Computed values

vdW-DF2 run on BaRhBiO6 [P312], neutral Bi interstitial, 27-atom cell finished: theoretical widest band gap in the vicinity of the Fermi level = 0.473 eV, theoretical energy separation between the highest filled and lowest empty states = 0.000 eV